Simulation summary

| compound | symmetry | method | spectral width of the transparent region above the lowest plasmon frequency [eV] | photon-energy span of the hyperbolic band [eV] | chroma | L* | color coordinate a* | b* (yellowness/blueness) |
|---|---|---|---|---|---|---|---|---|
| LaCa$_{3}$O$_{4}$ | R-3m | r2SCAN meta-GGA | 0.17 | 1.22 | 35 | 49 | -10 | 34 |
| ZnSc8Hf7N16 | R-3m | r2SCAN meta-GGA | 0.61 | 0.00 | 65 | 56 | 60 | 26 |
| YB$_{4}$ | P4/mbm | r2SCAN meta-GGA | 0.00 | 0.00 | 7 | 65 | 7 | 1 |
| SnCu$_{7}$S$_{8}$ | F-43m | r2SCAN meta-GGA | 0.00 | 0.00 | 23 | 38 | 23 | -3 |
| GaBi$_{2}$O$_{6}$ | P4$_{2}$/mnm | r2SCAN meta-GGA | 1.28 | 0.00 | 12 | 47 | -5 | -11 |
| Y$_{4}$Ca$_{2}$Te$_{5}$Cl$_{2}$ | R-3m | r2SCAN+rVV10 | 0.00 | 0.31 | 16 | 43 | 14 | 6 |
| Nb$_{3}$Ag$_{4}$Sr$_{2}$O$_{10}$ | Cmmm | r2SCAN+rVV10 | 1.62 | 1.30 | 6 | 43 | 4 | -4 |
| Ti$_{6}$Ge$_{2}$N$_{9}$ | R-3m | r2SCAN meta-GGA | 0.00 | 0.20 | 31 | 48 | 31 | -1 |